First-principles data

Calculations on a slab model of the tetragonal ZrO2 (112) surface (P42/nmc, free-standing, 8 cation layers) (indexed on a 3.6 × 3.6 × 5.2 Å cell, with 1 HF taken up on each face per 37 Å² cell) with PBEsol on r2SCAN+rVV10 geometries (remark: not checked against measurements; the bare film is only metastable; it may have no barrier to the lower form; only metastable) yield an average adsorption energy E_ads per HF molecule, referenced to the clean slab (negative if favourable) of -2.636 eV.
Calculations on a free-standing (101) slab of polar orthorhombic (Pca21) HfO2 with 8 cation layers (polar axis c, with 1 × (O²⁻ added on the positive face and O²⁻ taken off on the negative face) per 36 Å² cell) with HSE06 on r2SCAN+rVV10 geometries (remark: not checked against measurements; includes the effect of the field from its faces' net charge; the bare film is only metastable) yield a per-pair energy of adding charges to the surfaces of the bare film (negative means energetically favourable) of -0.241 eV.
Calculations on a free-standing (011) slab of polar orthorhombic (Pca21) Hf0.5Zr0.5O2 with 8 cation layers (polar axis c, Hf and Zr in alternate planes, with 1 × (O replaced by N on the positive face and H⁺ added on the negative face) per 37 Å² cell) with PBEsol on r2SCAN+rVV10 geometries (remark: not checked against measurements; the bare film is only metastable) yield a formation energy per surface charge pair from the bare film and NH3, with H2O as byproduct (negative values are favorable) of 0.367 eV.